[r²SCAN] TaFeRuZn intermetallic (space group F-43m): d ln μ/d ln V of the magnetic moment μ = 2.29, bulk modulus under hydrostatic loading = 193 GPa
[r²SCAN] Ba3LaMg4 intermetallic (space group P4/mmm): d ln μ/d ln V of the magnetic moment μ = 1.55, bulk modulus under hydrostatic loading = 19.8 GPa
[r²SCAN] V4CoRu5 intermetallic (space group P4/mmm): d ln μ/d ln V of the magnetic moment μ = 2.83, bulk modulus under hydrostatic loading = 245 GPa
[r²SCAN] BaTi2F11 (barium titanium fluoride) (space group Ima2): d ln μ/d ln V of the magnetic moment μ = 0.05, bulk modulus under hydrostatic loading = 32.5 GPa
[r2SCAN+U] Sr3CrV2O9 (strontium chromium vanadium oxide) (space group P-3m1): d ln μ/d ln V of the magnetic moment μ = 0.77, bulk modulus under hydrostatic loading = 187 GPa
[r²SCAN] Mn2FeIr intermetallic (space group I-4m2): d ln μ/d ln V of the magnetic moment μ = 0.75, bulk modulus under hydrostatic loading = 156 GPa
[r²SCAN] CaMnNiP2 (calcium manganese nickel phosphide) (space group I-4m2): d ln μ/d ln V of the magnetic moment μ = 0.60, bulk modulus under hydrostatic loading = 80.6 GPa
[r²SCAN] V3MnPd12 (space group P4/mmm): d ln μ/d ln V of the magnetic moment μ = 1.17, bulk modulus under hydrostatic loading = 176 GPa
[r²SCAN] Sr4Cu3Si (strontium copper silicide) (space group Pmm2): d ln μ/d ln V of the magnetic moment μ = 2.40, bulk modulus under hydrostatic loading = 30.7 GPa
[r²SCAN] Sc3CoCu2 intermetallic (space group P4/mmm): d ln μ/d ln V of the magnetic moment μ = 1.62, bulk modulus under hydrostatic loading = 96.7 GPa
[r²SCAN] MgHfCo4 intermetallic (space group F-43m): d ln μ/d ln V of the magnetic moment μ = 1.26, bulk modulus under hydrostatic loading = 151 GPa
[r2SCAN+rVV10] CrTiTe4 (chromium titanium telluride) (space group P2/m): d ln μ/d ln V of the magnetic moment μ = 0.27, bulk modulus under hydrostatic loading = 29.2 GPa
[r²SCAN] Hf3FeRu2 intermetallic (space group P4/mmm): d ln μ/d ln V of the magnetic moment μ = 2.96, bulk modulus under hydrostatic loading = 190 GPa
[r²SCAN] CaLa3Co intermetallic (space group Pm-3m): d ln μ/d ln V of the magnetic moment μ = 3.74, bulk modulus under hydrostatic loading = 28.9 GPa
[r²SCAN] MnAuS2 (manganese gold sulfide) (space group R-3m): d ln μ/d ln V of the magnetic moment μ = 0.55, bulk modulus under hydrostatic loading = 58.6 GPa
[r²SCAN] Sc2HfZn intermetallic (space group P4/mmm): d ln μ/d ln V of the magnetic moment μ = 6.92, bulk modulus under hydrostatic loading = 79.7 GPa